Relaxed structures from a DFT study of O on As's site at the antiphase boundary on (110) in GaAs (F-43m); after sliding sideways from the ideal structure

They can include metastable forms, forms that only their symmetry keeps from distorting, and reference structures, such as a clean host or a free molecule. Many lattices were held, and may come from another functional. Learned potentials proposed many of the starting structures, and made any amorphous part.

A periodic cell with the fault and a point defect at one site (107 As, 108 Ga and 1 O atoms, charge +1), relaxed in r2SCAN:
216
Lattice="0 11.3437 0 -12.0318 0 0 0 0 36.1827" pbc="T T T"
Ga -2.38 2.756 0.967
Ga -6.094 2.97 0.965
Ga -10.209 3.273 0.96
As -4.088 4.445 0.954
As -8.054 4.46 0.952
O -11.642 4.69 0.95
Ga -10 8.684 0.966
Ga -6.022 8.679 0.965
Ga -2.011 8.655 0.965
As -8.022 10.117 0.952
As -4.011 10.079 0.952
As 0 10.072 0.952
Ga -11.916 5.701 2.672
Ga -12.018 0.159 2.926
Ga -8.081 0.225 2.913
As -10.101 1.69 2.908
As -10.008 7.236 2.942
As -1.923 7.157 2.901
Ga -4.056 0.135 2.951
As -6.04 1.584 2.984
As -2.017 1.555 3.013
Ga -3.992 5.842 2.973
Ga -7.987 5.852 2.959
As -5.992 7.269 2.978
As -12.023 4.424 4.809
As -8.028 4.435 4.948
Ga -1.961 8.638 4.925
As -8.058 10.133 4.908
As -3.982 10.07 4.934
As 0 10.11 4.932
Ga -10.032 3.015 4.977
Ga -6.028 3.024 4.987
Ga -2.011 3.047 4.986
As -4.022 4.435 4.958
Ga -10.043 8.682 4.959
Ga -6.033 8.725 4.964
As -10.025 1.497 6.934
As -6.013 1.486 6.929
As -2 1.505 6.93
As -10.027 7.172 6.923
As -6.028 7.197 6.929
As -2.004 7.165 6.918
Ga -8.026 0.035 7.036
Ga -3.996 0.034 7.034
Ga 0 0.042 7.046
Ga -12.03 5.709 6.953
Ga -8.019 5.722 7.047
Ga -4.024 5.734 7.05
Ga -8.018 4.216 8.936
Ga -4.02 4.222 8.937
Ga 0 4.21 8.88
Ga -8.025 9.886 8.934
Ga -4.007 9.886 8.934
Ga -0.002 9.886 8.937
As -10.027 2.763 9.031
As -6.016 2.751 9.032
As -2.009 2.767 9.029
As -10.031 8.429 9.031
As -6.017 8.438 9.042
As -2.002 8.427 9.026
Ga -10.029 1.242 11.01
Ga -6.017 1.236 11.011
Ga -2.006 1.243 11.009
As -8.021 5.498 11.032
As -4.013 5.499 11.034
As -0.001 5.496 10.991
Ga -10.029 6.907 11.005
Ga -6.017 6.911 11.014
Ga -2.005 6.907 11.003
As -8.026 11.173 11.028
As -4.009 11.172 11.028
As -0.002 11.174 11.03
As -10.029 2.681 13.008
As -6.017 2.677 13.01
As -2.006 2.681 13.007
Ga -8.022 4.096 13.041
Ga -4.013 4.095 13.042
Ga -0.002 4.098 13.016
As -10.03 8.348 13.005
As -2.005 8.348 13.004
As -6.018 8.353 13.01
Ga -8.025 9.768 13.037
Ga -4.01 9.767 13.037
Ga -0.002 9.768 13.038
Ga -10.03 1.26 15.028
Ga -6.017 1.257 15.028
Ga -2.005 1.259 15.027
As -8.022 5.514 15.038
As -4.013 5.514 15.039
As -0.002 5.512 15.024
Ga -10.029 6.93 15.025
Ga -6.018 6.932 15.029
Ga -2.006 6.93 15.025
As -8.025 11.185 15.036
As -4.01 11.185 15.036
As -0.002 11.184 15.037
As -10.028 2.677 17.04
As -6.017 2.675 17.04
As -2.007 2.677 17.04
Ga -8.022 4.095 17.042
Ga -4.013 4.095 17.042
Ga -0.002 4.096 17.036
As -10.029 8.347 17.039
As -6.018 8.35 17.041
As -2.006 8.347 17.039
Ga -8.024 9.767 17.041
Ga -4.011 9.767 17.041
Ga -0.002 9.766 17.042
As -8.022 5.513 19.043
As -4.012 5.513 19.043
As -0.002 5.512 19.043
As -8.024 11.185 19.043
As -4.011 11.185 19.043
As -0.002 11.185 19.043
Ga -10.029 1.26 19.056
Ga -6.017 1.258 19.055
Ga -2.006 1.26 19.056
Ga -10.028 6.93 19.055
Ga -6.017 6.931 19.055
Ga -2.006 6.93 19.055
Ga -8.022 4.096 21.044
Ga -4.013 4.096 21.044
Ga -8.024 9.767 21.044
Ga -4.011 9.767 21.044
Ga -0.001 9.767 21.044
As -10.028 2.679 21.073
As -6.017 2.677 21.072
As -2.007 2.679 21.073
Ga -0.002 4.097 21.05
As -10.029 8.349 21.073
As -2.006 8.349 21.073
As -6.017 8.351 21.071
Ga -10.029 1.239 23.074
Ga -6.017 1.236 23.073
Ga -2.006 1.238 23.074
As -8.022 5.5 23.05
As -4.013 5.5 23.05
As -0.001 5.498 23.064
Ga -10.028 6.91 23.076
Ga -6.017 6.912 23.073
Ga -2.006 6.91 23.077
As -8.024 11.17 23.052
As -4.01 11.17 23.052
As -0.001 11.17 23.051
As -10.028 2.761 25.048
As -6.017 2.758 25.046
As -2.006 2.761 25.049
As -6.017 8.435 25.047
Ga -8.021 4.216 25.147
Ga -4.013 4.216 25.147
As -10.029 8.429 25.052
As -2.005 8.429 25.053
Ga -0.001 4.214 25.168
Ga -8.025 9.888 25.151
Ga -4.009 9.888 25.151
Ga -0.002 9.887 25.15
Ga -8.026 0.047 27.044
Ga -4.008 0.047 27.044
Ga -0.002 0.049 27.041
Ga -8.019 5.715 27.041
Ga -4.014 5.716 27.04
Ga -0.001 5.71 27.078
As -10.029 1.507 27.154
As -6.016 1.499 27.152
As -2.005 1.508 27.156
As -10.027 7.169 27.157
As -6.017 7.175 27.151
As -2.006 7.168 27.159
Ga -10.028 3.025 29.122
Ga -6.014 3.014 29.119
Ga -2.006 3.029 29.123
As -8.018 4.431 29.146
As -4.016 4.437 29.147
Ga -10.032 8.69 29.119
Ga -6.018 8.699 29.114
Ga -2.001 8.691 29.123
As -8.027 10.103 29.147
As -4.006 10.102 29.148
As -0.001 10.105 29.144
As 0 4.437 29.203
Ga 0.001 0.159 31.144
As -10.027 1.577 31.122
As -6.011 1.561 31.125
As -1.999 1.585 31.128
Ga -8.021 5.837 31.143
Ga -4.02 5.85 31.141
As -2.002 7.249 31.139
As -10.029 7.251 31.133
As -6.027 7.271 31.127
Ga -3.995 0.149 31.156
Ga -8.028 0.154 31.151
Ga 0 5.837 31.23
Ga -10.035 2.995 33.124
Ga -6.028 3 33.114
Ga -2.009 3.027 33.118
As -8.027 4.418 33.142
As -4.022 4.419 33.133
Ga -10.041 8.658 33.142
Ga -6.031 8.696 33.138
Ga -1.961 8.614 33.178
As -8.054 10.112 33.18
As -3.983 10.051 33.156
As 0.001 10.092 33.158
As -12.023 4.416 33.282
Ga -4.056 0.134 35.134
As -6.04 1.585 35.13
As -2.019 1.557 35.102
Ga -3.992 5.839 35.115
Ga -7.985 5.85 35.127
As -5.99 7.268 35.138
Ga -12.02 0.159 35.159
Ga -8.079 0.221 35.17
As -10.101 1.688 35.199
As -10.004 7.238 35.173
As -1.924 7.156 35.215
Ga -11.914 5.707 35.417

A periodic cell with the fault and a point defect at one site (107 As, 108 Ga and 1 O atoms, charge +1), relaxed in r2SCAN:
216
Lattice="0 11.3437 0 -12.0318 0 0 0 0 36.1827" pbc="T T T"
Ga -10.029 2.993 0.968
Ga -6.018 2.993 0.964
Ga -2.008 2.993 0.964
As -8.024 4.41 0.954
As -4.013 4.411 0.953
As -0.002 4.41 0.953
Ga -10.029 8.665 0.964
Ga -6.019 8.665 0.964
Ga -2.007 8.665 0.964
As -8.024 10.083 0.954
As -4.013 10.081 0.952
As -0.002 10.083 0.953
Ga -8.023 0.156 2.955
Ga -4.012 0.154 2.952
Ga -0.001 0.156 2.954
As -10.028 1.574 2.991
As -6.017 1.572 2.981
As -2.007 1.572 2.981
Ga -8.023 5.828 2.953
Ga -4.012 5.829 2.952
Ga 0 5.827 2.953
As -10.028 7.246 2.982
As -6.019 7.246 2.983
As -2.005 7.246 2.983
Ga -10.026 3.013 4.997
Ga -6.015 3.014 4.98
Ga -2.007 3.013 4.98
As -8.021 4.423 4.961
As -4.011 4.426 4.959
As 0 4.422 4.96
Ga -10.026 8.686 4.983
Ga -6.018 8.686 4.984
Ga -2.003 8.685 4.984
As -12.03 10.099 4.964
As -8.023 10.099 4.966
As -4.01 10.094 4.959
As -10.026 1.498 6.989
As -6.013 1.493 6.954
As -2.007 1.494 6.956
As -10.024 7.161 6.955
As -6.018 7.163 6.958
As -2.001 7.161 6.958
Ga -8.02 0.041 7.064
Ga -4.01 0.035 7.054
Ga 0.001 0.041 7.061
Ga -12.029 5.704 7.056
Ga -8.02 5.704 7.057
Ga -4.01 5.709 7.055
Ga -4.007 9.874 8.945
Ga -12.028 4.204 8.951
Ga -8.019 4.201 8.953
Ga -4.01 4.213 8.951
Ga -12.026 9.881 8.95
Ga -8.023 9.881 8.954
As -6.009 2.746 9.062
As -10.025 2.754 9.108
As -2.005 2.752 9.061
As -10.024 8.423 9.058
As -6.018 8.424 9.062
As -2 8.424 9.061
Ga -6.003 1.214 11.018
Ga -2.002 1.228 11.02
Ga -10.025 6.906 11.022
Ga -6.029 6.915 11.035
Ga -1.996 6.911 11.03
Ga -10.024 1.233 11.105
As -12.028 5.494 11.051
As -8.026 5.487 11.057
As -4.013 5.51 11.054
As -3.996 11.144 11.055
As -12.026 11.165 11.059
As -8.022 11.168 11.064
As -6 2.668 13.012
As -1.995 2.669 13.022
Ga -12.019 4.093 13.044
Ga -8.015 4.058 13.036
Ga -3.995 4.087 13.032
As -10.023 8.341 13.039
As -6.04 8.381 13.037
As -1.966 8.319 13.063
Ga -3.99 9.734 13.056
Ga -12.011 9.776 13.06
Ga -8.063 9.82 13.095
As -10.032 2.67 13.165
Ga -6.03 1.247 15.007
Ga -2.037 1.237 15.021
As -8.003 5.532 15.004
As -3.982 5.503 15.035
Ga -5.966 6.954 15.027
As -4.032 11.163 15.043
As -11.951 5.397 15.109
Ga -10.035 6.929 15.053
Ga -1.942 6.862 15.066
As -0.019 11.194 15.081
As -8.097 11.275 15.121
Ga -10.139 1.378 15.316
O -10.407 2.399 17.041
As -5.932 2.641 17.042
As -1.967 2.627 17.042
Ga -11.841 3.813 17.042
Ga -3.927 4.118 17.041
Ga -7.633 4.336 17.041
As -6.01 8.349 17.042
As -2.001 8.31 17.042
As -10.021 8.358 17.041
Ga -0.025 9.743 17.041
Ga -8.009 9.774 17.041
Ga -4 9.751 17.041
Ga -10.14 1.378 18.765
As -11.952 5.396 18.974
As -3.983 5.501 19.049
Ga -10.036 6.927 19.029
Ga -1.943 6.861 19.017
As -4.032 11.161 19.04
As -0.02 11.193 19.003
As -8.099 11.275 18.963
Ga -6.03 1.246 19.075
Ga -2.038 1.236 19.061
As -8.005 5.53 19.079
Ga -5.967 6.952 19.056
As -10.034 2.667 20.917
Ga -12.021 4.09 21.038
Ga -8.017 4.056 21.046
As -10.026 8.338 21.043
As -1.968 8.316 21.021
As -6.043 8.379 21.046
Ga -3.992 9.732 21.026
Ga -12.014 9.774 21.022
Ga -8.066 9.818 20.987
As -6.002 2.665 21.071
As -1.998 2.667 21.061
Ga -3.997 4.084 21.05
Ga -10.027 1.23 22.977
As -8.029 5.484 23.026
As -4.016 5.508 23.029
As 0.001 5.491 23.032
Ga -6.032 6.912 23.048
As -3.998 11.141 23.027
As -12.029 11.162 23.024
As -8.026 11.165 23.018
Ga -6.006 1.211 23.064
Ga -2.005 1.225 23.062
Ga -10.028 6.903 23.06
Ga -2 6.908 23.053
As -6.013 2.743 25.02
As -2.009 2.749 25.021
As -10.028 2.751 24.975
As -10.028 8.42 25.024
As -6.022 8.421 25.02
As -2.003 8.421 25.021
Ga -8.022 4.198 25.13
Ga -4.014 4.211 25.131
Ga 0 4.201 25.131
Ga -12.03 9.878 25.132
Ga -8.027 9.878 25.128
Ga -4.011 9.871 25.137
Ga -8.024 0.038 27.019
Ga -4.014 0.032 27.028
Ga -0.003 0.037 27.022
Ga -8.024 5.7 27.025
Ga -4.014 5.706 27.027
Ga -0.001 5.701 27.026
As -10.03 1.494 27.093
As -6.017 1.49 27.128
As -2.011 1.491 27.126
As -10.028 7.158 27.127
As -6.022 7.16 27.124
As -2.005 7.158 27.125
Ga -10.03 3.009 29.085
Ga -6.018 3.01 29.103
Ga -2.01 3.01 29.102
As -8.025 4.42 29.122
As -4.014 4.423 29.124
As -0.004 4.419 29.122
Ga -10.03 8.683 29.1
Ga -6.022 8.683 29.099
Ga -2.007 8.682 29.099
As -8.026 10.096 29.117
As -4.014 10.091 29.123
As -0.002 10.096 29.119
Ga -8.026 0.154 31.127
Ga -4.014 0.152 31.131
Ga -0.003 0.154 31.128
As -10.03 1.571 31.092
As -6.019 1.57 31.102
As -2.01 1.57 31.102
Ga -8.026 5.825 31.129
Ga -4.015 5.827 31.13
Ga -0.003 5.825 31.13
As -10.03 7.243 31.101
As -6.021 7.243 31.1
As -2.008 7.243 31.101
Ga -10.03 2.991 33.114
Ga -6.019 2.991 33.119
Ga -2.01 2.991 33.119
As -8.025 4.408 33.13
As -4.015 4.41 33.13
As -0.004 4.408 33.13
Ga -10.03 8.664 33.119
Ga -6.021 8.663 33.118
Ga -2.008 8.663 33.119
As -8.026 10.082 33.129
As -4.014 10.079 33.131
As -0.003 10.082 33.13
Ga -8.025 0.157 35.132
Ga -4.014 0.156 35.133
Ga -0.003 0.157 35.132
As -10.03 1.576 35.133
As -6.019 1.575 35.133
As -2.009 1.575 35.133
Ga -8.025 5.827 35.132
Ga -4.014 5.829 35.133
Ga -0.003 5.827 35.132
As -10.03 7.247 35.133
As -6.02 7.247 35.133
As -2.008 7.246 35.133

A periodic cell with the fault and a point defect at one site (107 As, 108 Ga and 1 O atoms, charge +1), relaxed in r2SCAN:
216
Lattice="0 11.3437 0 -12.0318 0 0 0 0 36.1827" pbc="T T T"
Ga -10.031 2.991 1.04
Ga -6.023 2.992 0.968
Ga -2.019 3.003 0.963
As -8.03 4.407 0.972
As -4.026 4.422 0.965
As -0.002 4.404 0.974
Ga -1.996 8.647 0.98
Ga -10.031 8.657 0.972
Ga -6.029 8.65 0.977
As -8.027 10.075 0.966
As -4.012 10.059 0.966
As 0 10.081 0.968
Ga -4.027 0.161 2.936
Ga -0.012 0.178 2.944
Ga -8.031 0.146 2.957
As -6.028 1.575 2.984
As -2.021 1.578 2.974
Ga -11.995 5.773 2.996
Ga -8.045 5.806 2.973
Ga -4.032 5.846 2.96
As -10.031 7.246 3.003
As -1.987 7.207 2.997
As -6.054 7.258 3.018
As -10.024 1.564 3.098
As -4.038 10.106 4.942
As -0.023 10.088 4.932
Ga -5.993 3.019 4.978
Ga -1.998 3.025 4.955
As -11.962 4.335 5.023
As -8.015 4.4 4.998
As -4 4.438 4.957
Ga -10.027 8.698 4.991
Ga -6.072 8.743 5.001
Ga -2.053 8.67 4.965
As -8.089 10.196 5.027
Ga -9.937 2.882 5.224
As -6.082 1.519 6.95
As -2.068 1.515 6.934
As -10.029 7.169 6.94
As -6.019 7.207 6.935
As -2.014 7.172 6.933
Ga -4.088 0.02 7.04
O -9.703 1.796 6.977
Ga -4.021 5.725 7.048
Ga -0.009 5.726 7.038
Ga -8.263 0.303 7.073
Ga -7.998 5.739 7.051
Ga -0.27 11.207 7.054
As -9.943 2.643 8.739
Ga -11.999 4.152 8.846
Ga -7.998 4.209 8.903
Ga -3.999 4.231 8.937
Ga -4.05 9.899 8.947
Ga -8.138 10.002 8.922
As -5.993 2.772 9.046
As -2 2.754 9.041
As -10.033 8.418 9.043
As -2.038 8.435 9.024
As -6.101 8.511 8.998
Ga -12.023 9.848 9.03
Ga -10.002 1.214 10.898
Ga -2.015 1.244 11.016
Ga -6.004 1.254 11.014
As -12.005 5.444 10.975
As -8.034 5.482 11.01
As -4.031 5.533 11.013
Ga -10.029 6.894 11.018
Ga -6.056 6.947 10.972
Ga -1.986 6.885 10.988
As -4.011 11.171 11.039
As -12.029 11.189 11.051
As -8.004 11.175 11.055
As -10.025 2.676 12.918
As -6.012 2.686 13.009
As -2.014 2.692 13.001
Ga -12.028 4.092 13.017
Ga -8.022 4.094 13.028
Ga -4.019 4.119 13.028
As -10.026 8.338 13.008
As -6.018 8.339 13
As -1.99 8.331 12.988
Ga -4.004 9.75 13.032
Ga -12.025 9.759 13.048
Ga -8.019 9.753 13.052
Ga -10.025 1.255 14.972
Ga -6.009 1.254 15.022
Ga -2.012 1.261 15.018
As -12.027 5.503 15.02
As -8.023 5.505 15.028
As -4.008 5.514 15.034
Ga -10.026 6.922 15.03
Ga -6.017 6.922 15.023
Ga -1.998 6.925 15.019
As -8.02 11.185 15.03
As -4.007 11.172 15.026
As -0.002 11.188 15.027
As -10.025 2.667 16.999
As -6.013 2.668 17.032
As -2.006 2.67 17.031
Ga -12.03 4.085 17.028
Ga -8.02 4.084 17.032
Ga -4.009 4.089 17.037
As -10.027 8.345 17.033
As -6.018 8.344 17.029
As -2.001 8.343 17.027
Ga -12.03 9.766 17.036
Ga -8.022 9.764 17.038
Ga -4.009 9.759 17.036
Ga -10.026 1.252 19.031
Ga -2.006 1.251 19.05
As -12.03 5.503 19.028
As -8.022 5.504 19.03
As -4.01 5.508 19.033
Ga -10.026 6.923 19.049
Ga -6.017 6.923 19.047
Ga -2.002 6.923 19.045
As -8.02 11.179 19.035
As -4.01 11.176 19.034
As 0.001 11.18 19.034
Ga -6.014 1.251 19.051
Ga -8.021 4.087 21.035
Ga -4.01 4.089 21.037
Ga 0.001 4.087 21.034
Ga -12.03 9.759 21.038
Ga -8.022 9.759 21.038
Ga -4.01 9.757 21.037
As -10.026 2.669 21.05
As -6.015 2.67 21.062
As -2.005 2.67 21.061
As -10.026 8.341 21.062
As -6.017 8.341 21.06
As -2.003 8.341 21.06
As -8.022 5.489 23.041
As -4.011 5.491 23.041
As 0.001 5.488 23.04
As -8.021 11.162 23.041
As -4.011 11.161 23.041
As 0 11.162 23.041
Ga -10.027 1.23 23.061
Ga -6.015 1.229 23.067
Ga -2.006 1.229 23.066
Ga -10.027 6.9 23.067
Ga -6.017 6.9 23.066
Ga -2.004 6.9 23.066
As -6.016 2.75 25.037
As -2.006 2.75 25.036
As -10.027 2.75 25.037
As -10.027 8.422 25.037
As -6.017 8.422 25.036
As -2.005 8.422 25.036
Ga -8.022 4.205 25.143
Ga -4.011 4.207 25.142
Ga -0.001 4.206 25.142
Ga -8.022 9.878 25.143
Ga -4.011 9.877 25.142
Ga 0 9.878 25.142
Ga -8.023 0.036 27.037
Ga -4.012 0.035 27.036
Ga -0.001 0.036 27.037
Ga -8.023 5.707 27.037
Ga -4.012 5.709 27.035
Ga -0.001 5.707 27.037
As -10.028 1.492 27.145
As -6.017 1.492 27.142
As -2.007 1.492 27.142
As -10.028 7.163 27.142
As -6.018 7.164 27.142
As -2.006 7.164 27.142
Ga -10.028 3.012 29.121
Ga -6.017 3.013 29.111
Ga -2.008 3.013 29.111
As -8.024 4.423 29.139
As -4.013 4.425 29.137
As -0.002 4.423 29.139
Ga -10.028 8.684 29.112
Ga -6.019 8.684 29.112
Ga -2.006 8.684 29.113
As -8.024 10.097 29.139
As -4.013 10.094 29.137
As -0.001 10.096 29.139
Ga -8.025 0.156 31.142
Ga -4.014 0.154 31.139
Ga -0.002 0.156 31.142
As -10.03 1.574 31.134
As -6.019 1.572 31.116
As -2.009 1.572 31.115
Ga -8.025 5.824 31.143
Ga -4.014 5.828 31.14
Ga -0.002 5.824 31.144
As -10.03 7.244 31.118
As -6.021 7.244 31.119
As -2.006 7.243 31.119
Ga -6.018 2.988 33.13
Ga -2.011 2.989 33.127
As -8.025 4.404 33.149
As -4.015 4.408 33.143
Ga -10.031 8.666 33.128
Ga -6.023 8.664 33.13
Ga -2.007 8.663 33.13
As -8.027 10.084 33.148
As -4.015 10.077 33.143
As -0.004 10.085 33.148
Ga -10.03 2.988 33.157
As -0.004 4.405 33.151
Ga -4.014 0.144 35.144
Ga -8.028 0.155 35.148
Ga -0.005 0.158 35.146
As -6.018 1.568 35.148
As -2.014 1.573 35.147
Ga -8.03 5.824 35.143
Ga -4.017 5.829 35.137
Ga -0.001 5.825 35.145
As -10.032 7.245 35.145
As -6.025 7.243 35.147
As -2.006 7.242 35.147
As -10.031 1.576 35.193

A periodic cell with the fault and a point defect at one site (107 As, 108 Ga and 1 O atoms, charge +1), relaxed in r2SCAN:
216
Lattice="0 11.3437 0 -12.0318 0 0 0 0 36.1827" pbc="T T T"
Ga -10.027 3.042 0.899
As -8.013 4.443 0.939
As -0.008 4.443 0.939
As -4.011 10.101 0.948
Ga -6.006 3.024 0.958
Ga -2.016 3.024 0.958
As -4.011 4.46 0.971
Ga -10.027 8.69 0.953
Ga -6.015 8.685 0.958
Ga -2.007 8.685 0.958
As -8.02 10.103 0.958
As -0.003 10.103 0.959
Ga -4.012 0.164 2.946
As -10.028 1.558 2.895
Ga -8.015 5.882 2.917
Ga -0.01 5.882 2.917
Ga -7.995 0.166 2.96
Ga -0.029 0.166 2.96
As -6.008 1.595 2.972
As -2.016 1.595 2.972
Ga -4.013 5.873 2.983
As -10.028 7.282 2.979
As -6.024 7.308 3.01
As -2.001 7.308 3.01
Ga -10.03 3.264 4.569
As -7.986 4.461 4.942
As -0.043 4.461 4.942
Ga -6.006 2.993 4.989
Ga -2.022 2.992 4.99
As -4.014 4.433 4.97
Ga -10.03 8.726 4.974
Ga -6.06 8.756 5.027
Ga -1.968 8.755 5.027
As -4.014 10.117 4.962
As -11.976 10.208 5.034
As -8.084 10.209 5.034
As -10.03 7.188 6.943
As -6.037 7.176 6.946
As -1.992 7.176 6.946
As -6.113 1.485 6.966
As -1.916 1.484 6.967
Ga -4.015 0.044 7.052
Ga -12.011 5.715 7.068
Ga -8.05 5.714 7.069
Ga -4.014 5.73 7.057
Ga -11.787 0.144 7.189
Ga -8.274 0.146 7.19
O -10.03 1.256 7.413
As -10.031 2.492 8.89
Ga -12.01 4.107 8.876
Ga -8.052 4.106 8.877
Ga -4.015 4.223 8.944
As -6.039 8.45 9.032
As -1.988 8.45 9.032
Ga -11.985 9.884 9.01
Ga -8.073 9.884 9.009
Ga -4.014 9.893 8.951
As -6.005 2.748 9.055
As -2.024 2.748 9.055
As -10.029 8.386 9.081
Ga -10.028 1.186 11.028
Ga -6.014 1.226 11.032
Ga -2.012 1.226 11.032
As -12.009 5.419 10.992
As -8.048 5.418 10.992
As -4.012 5.504 11.031
Ga -10.028 6.85 11.038
Ga -6.049 6.881 10.991
Ga -1.976 6.881 10.991
As -8.014 11.147 11.094
As -0.012 11.147 11.094
As -4.013 11.152 11.051
As -10.027 2.658 13.002
As -6.01 2.663 13.023
As -2.012 2.664 13.022
Ga -8.019 4.07 13.041
Ga -4.011 4.091 13.045
Ga -0.002 4.07 13.041
As -10.027 8.312 13.02
As -6.024 8.302 13.008
As -1.998 8.301 13.008
Ga -4.011 9.721 13.039
Ga -8.017 9.724 13.079
Ga -0.005 9.724 13.079
Ga -10.025 1.232 15.026
Ga -6.008 1.232 15.035
Ga -2.01 1.232 15.035
As -12.03 5.487 15.037
As -8.021 5.487 15.037
As -4.01 5.491 15.049
Ga -10.026 6.903 15.042
Ga -6.015 6.902 15.038
Ga -2.004 6.902 15.039
As -4.009 11.147 15.033
As -8.018 11.162 15.053
As 0 11.162 15.053
As -10.024 2.653 17.034
As -6.012 2.652 17.042
As -2.005 2.652 17.042
Ga -12.03 4.069 17.041
Ga -8.018 4.069 17.041
As -10.024 8.328 17.044
As -6.015 8.328 17.041
As -2.001 8.328 17.041
Ga -4.008 9.743 17.047
Ga -4.008 4.07 17.05
Ga -12.029 9.746 17.056
Ga -8.019 9.746 17.056
As -12.028 5.494 19.036
As -8.017 5.494 19.036
As -4.007 5.496 19.042
As -12.028 11.168 19.048
As -8.017 11.168 19.047
As -4.007 11.167 19.041
Ga -10.023 1.24 19.055
Ga -6.012 1.24 19.06
Ga -2.002 1.239 19.06
Ga -10.023 6.91 19.058
Ga -6.013 6.911 19.057
Ga -2.001 6.911 19.057
Ga -12.027 4.081 21.04
Ga -8.016 4.081 21.04
Ga -4.006 4.082 21.044
Ga -12.026 9.751 21.047
Ga -8.017 9.751 21.047
Ga -4.006 9.751 21.042
As -10.022 2.665 21.063
As -6.011 2.665 21.067
As -2.001 2.665 21.067
As -10.021 8.334 21.067
As -6.011 8.335 21.066
As -2 8.335 21.066
As -12.027 5.489 23.04
As -8.016 5.49 23.04
As -4.005 5.49 23.043
As -12.026 11.161 23.044
As -8.016 11.161 23.044
As -4.005 11.161 23.041
Ga -10.021 1.228 23.067
Ga -6.01 1.228 23.069
Ga -2 1.227 23.07
Ga -10.021 6.899 23.07
Ga -6.011 6.9 23.07
Ga -2 6.899 23.07
As -10.021 2.755 25.031
As -6.01 2.755 25.034
As -2 2.755 25.034
As -10.021 8.427 25.035
As -6.01 8.428 25.034
As -2 8.427 25.034
Ga -12.026 4.21 25.139
Ga -8.015 4.21 25.139
Ga -4.005 4.21 25.142
Ga -12.026 9.882 25.144
Ga -8.016 9.882 25.143
Ga -4.005 9.883 25.141
Ga -12.027 0.046 27.031
Ga -8.015 0.046 27.031
Ga -4.005 0.047 27.029
Ga -12.026 5.718 27.027
Ga -8.016 5.718 27.027
Ga -4.005 5.718 27.03
As -10.021 1.501 27.137
As -6.01 1.502 27.14
As -2 1.502 27.14
As -10.021 7.173 27.139
As -6.01 7.173 27.139
As -2 7.173 27.139
Ga -10.021 3.029 29.097
Ga -6.011 3.029 29.102
Ga -2 3.029 29.102
As -12.027 4.44 29.129
As -8.016 4.44 29.129
As -4.005 4.44 29.133
Ga -10.021 8.7 29.102
Ga -6.01 8.7 29.102
Ga -2.001 8.7 29.102
As -12.027 10.11 29.133
As -8.016 10.11 29.133
As -4.005 10.11 29.13
Ga -12.03 0.174 31.131
Ga -8.016 0.174 31.131
Ga -4.007 0.175 31.127
As -10.023 1.589 31.099
As -6.012 1.591 31.107
As -2.002 1.591 31.107
Ga -12.028 5.849 31.126
Ga -8.018 5.849 31.126
Ga -4.007 5.847 31.132
As -10.023 7.265 31.108
As -6.012 7.264 31.109
As -2.002 7.264 31.109
Ga -10.024 3.017 33.099
Ga -6.013 3.014 33.114
Ga -2.004 3.014 33.114
As -12.03 4.43 33.127
As -8.018 4.43 33.127
As -4.008 4.431 33.136
Ga -10.024 8.69 33.115
Ga -6.013 8.688 33.116
Ga -2.004 8.688 33.116
As -8.018 10.105 33.138
As -4.009 10.105 33.132
As 0.001 10.105 33.138
Ga -8.013 0.182 35.135
Ga -4.01 0.179 35.127
Ga -0.007 0.181 35.135
As -10.026 1.592 35.111
As -6.011 1.603 35.136
As -2.009 1.603 35.136
Ga -8.018 5.857 35.114
Ga -4.01 5.852 35.13
Ga -0.001 5.858 35.114
As -10.026 7.272 35.131
As -6.013 7.271 35.133
As -2.006 7.271 35.133
